Calculated properties

InZn3Ba (I4mm) / DFT-LDA / density of states N(E) averaged over approximately EF ± 0.2 eV 0.602 states/eV per atom
RhPtScMg (F-43m) / r2SCAN+rVV10 (remark: doubtful) / density of states N(E) averaged over approximately EF ± 0.2 eV 0.406 states/eV per atom